DFT results

r²SCAN gives K5Hg3F12 in P-62m a net magnetization of 0.05 μ_B/atom.
r²SCAN predicts that TiNb6Pt in Amm2 has a V_zz(Ti) of -0.31 ×10²¹ V/m², a titanium electric field gradient (EFG) asymmetry parameter of 0.95, a Ti quadrupolar coupling magnitude of 1.86 MHz and a highest NQR transition frequency for Ti of 0.360 MHz.